{"formula": "O2 as a molecular interstitial in a low-density model of amorphous InGaZnO4 at 5.24 g/cm³", "case": "defect charge 0, O2 in the triplet state, with no O–metal bonding", "xc": "r²SCAN", "remark": "a learned potential made the glass", "O-O bond length [Å]": 1.206, "highest harmonic wavenumber of the defect's atoms, with the host held [cm-1]": 1605, "mean Bader charge of that O [e]": -0.01}
{"formula": "O at an interstitial site in amorphous In-Ga-Zn oxide (In:Ga:Zn = 1:2:1 at. ratio)", "case": "charge 0, as a peroxide ion, with O bonded to Ga at 1.97 Å, Zn at 2.06 Å, and O bonded to In at 2.15 Å, In at 2.16 Å", "xc": "r²SCAN", "remark": "a learned potential made the glass", "O-O bond length [Å]": 1.469, "highest harmonic wavenumber of the defect's atoms, with the host held [cm-1]": 907, "mean Bader charge of that O [e]": -0.69}
{"formula": "O at an interstitial site in amorphous In-Ga-Zn oxide (In:Ga:Zn = 10:1:1 at. ratio)", "case": "charge 0, as a peroxide ion, with O bonded to In at 2.24 Å, Ga at 2.26 Å, In at 2.27 Å, and O bonded to In at 2.14 Å, In at 2.29 Å", "xc": "r²SCAN", "remark": "a learned potential made the glass", "O-O bond length [Å]": 1.480, "highest harmonic wavenumber of the defect's atoms, with the host held [cm-1]": 852, "mean Bader charge of that O [e]": -0.71}
{"formula": "self-trapped holes (a peroxide at charge +2) in amorphous In-Ga-Zn oxide (In:Ga:Zn = 1:1:2)", "case": "charge +2, as a peroxide ion, with O bonded to Zn at 2.13 Å, Zn at 2.19 Å, In at 2.39 Å, and O bonded to Ga at 1.96 Å, In at 2.21 Å, Zn at 2.31 Å", "xc": "r²SCAN", "remark": "a learned potential made the glass; the holes would rather be in the valence band", "O-O bond length [Å]": 1.528, "highest harmonic wavenumber of the defect's atoms, with the host held [cm-1]": 783, "mean Bader charge of that O [e]": -0.73}